DFT results

| compound | space group | case | functional | remark | result | expt. |
|---|---|---|---|---|---|---|
| TaVIr6Al4 | I4/mmm | +2.4% uniaxial strain along [001] | vdW-DF-cx | - | electronic DOS in a window of about ±0.4 eV centered on the Fermi energy 0.384 states/eV per atom | - |
| AlB2-type manganese diboride | - | - | optB88-vdW | - | electronic DOS in a window of about ±0.4 eV centered on the Fermi energy 0.282 states/eV per atom; maximum local spin moment 2.277 μB | ordered moment = 2.6 μB (for Mn, 77 K) |
| MnPb₂ | I4/mcm | - | HSE06 | not the ground state | electronic DOS in a window of about ±0.4 eV centered on the Fermi energy 0.464 states/eV per atom; degree of spin polarisation around EF -21.11 %; highest Γ-point phonon frequency of the simulation cell 181.9 cm-1; maximum local spin moment 4.518 μB | - |
| WVSe₃Te | P3m1 | - | LDA+SOC | - | electronic DOS in a window of about ±0.4 eV centered on the Fermi energy 0.423 states/eV per atom; maximum local spin moment 0.629 μB; magnitude of the largest atomic orbital magnetic moment 0.049 μB | - |
| InAlB2SbP3 | Pmm2 | - | r2SCAN | - | electronic DOS in a window of about ±0.4 eV centered on the Fermi energy 0.148 states/eV per atom; highest Γ-point phonon frequency of the simulation cell 647.6 cm-1; formation energy referenced to the Pmm2 phases of InAlB₂P₄ and InAlB₂Sb₄ 36.40 meV per atom | - |
| TiRhAg₂Al₈ | P422 | on the lattice of TiRhCu2Al8 | r²SCAN+D3(BJ)-ATM | - | electronic DOS in a window of about ±0.4 eV centered on the Fermi energy 0.423 states/eV per atom | - |
| Y₃GeTeSe | C2 | - | LDA | - | electronic DOS in a window of about ±0.4 eV centered on the Fermi energy 0.331 states/eV per atom | - |
| β-PtAl | - | - | vdW-DF3-opt2 | - | electronic DOS in a window of about ±0.4 eV centered on the Fermi energy 0.334 states/eV per atom | - |
| BaPd₂Sn₂ | P1̄ | - | r2SCAN | doubtful | electronic DOS in a window of about ±0.4 eV centered on the Fermi energy 0.455 states/eV per atom | - |
| HfGeSe₄ | I4₁/a | - | r2SCAN | - | electronic DOS in a window of about ±0.4 eV centered on the Fermi energy 0.230 states/eV per atom | - |
| Ta₂TiCo₉ | P3̄m1 | -1.5% biaxial strain in the (0001) plane | PBEsol | - | electronic DOS in a window of about ±0.4 eV centered on the Fermi energy 1.148 states/eV per atom; strain energy 9.673 meV per atom; mean in-plane stress σ∥ (positive = tensile) -9.476 GPa | - |
| Al₂B₅N₆P | R3m | - | GFN1-xTB (tight binding) | - | electronic DOS in a window of about ±0.4 eV centered on the Fermi energy 0.062 states/eV per atom | - |
| TaVIr₂O₈ | Immm | - | PBEsol | - | electronic DOS in a window of about ±0.4 eV centered on the Fermi energy 0.396 states/eV per atom; degree of spin polarisation around EF 29.00 %; maximum local spin moment 0.851 μB | - |
| TaNbPt₂Pd₈ | C2/m | - | LDA | - | electronic DOS in a window of about ±0.4 eV centered on the Fermi energy 0.673 states/eV per atom | - |
| V₆CN₅ | Amm2 | - | HSE06 | - | electronic DOS in a window of about ±0.4 eV centered on the Fermi energy 0.121 states/eV per atom | - |
| La₄PSbBi₂ | P2/m | - | HSE06 | - | electronic DOS in a window of about ±0.4 eV centered on the Fermi energy 0.116 states/eV per atom | - |
| YMg₃Pt₄Sb₄ | P4̄3m | - | TPSS | doubtful | electronic DOS in a window of about ±0.4 eV centered on the Fermi energy 0.357 states/eV per atom | - |
| La₄Pt₂Cu₃Ag₃ | Fmm2 | - | WC | - | electronic DOS in a window of about ±0.4 eV centered on the Fermi energy 0.643 states/eV per atom | - |
| TiMo₃ | Immm | - | BEEF-vdW | - | electronic DOS in a window of about ±0.4 eV centered on the Fermi energy 0.732 states/eV per atom | - |
| Y₂ScRh₃Ni₃In₃ | Imm2 | +1% biaxial strain in the (010) plane, other dimensions held | PBEsol | - | electronic DOS in a window of about ±0.4 eV centered on the Fermi energy 0.669 states/eV per atom; strain energy 3.072 meV per atom; mean in-plane stress σ∥ (positive = tensile) 2.862 GPa | - |
| Ti₆Mn₃TlIn₂ | Cmmm | - | PBEsol | - | electronic DOS in a window of about ±0.4 eV centered on the Fermi energy 0.630 states/eV per atom | - |
| Mo₃SnS₇Se | P3m1 | - | vdW-DF-cx | - | electronic DOS in a window of about ±0.4 eV centered on the Fermi energy 0.109 states/eV per atom | - |
| Zr2GaN | C2/m | - | r2SCAN | - | electronic DOS in a window of about ±0.4 eV centered on the Fermi energy 0.365 states/eV per atom | - |
| AgPd₂Pt₅ | Amm2 | - | WC | - | electronic DOS in a window of about ±0.4 eV centered on the Fermi energy 1.361 states/eV per atom | - |